With rev-vdW-DF2//r2SCAN+rVV10, we obtain for the reaction Al* + BCl3(g) → [1 B in Al's place]* + AlCl3(g) at a top Al atom (originally bonded to 3 O) on a-Al₂O₃ surface, no adsorbates (surface unit cell of 1.11 nm²) (remark: not checked against measurements; one patch of a glass that a learned potential made) a reaction energy of the conversion of -1.37 eV.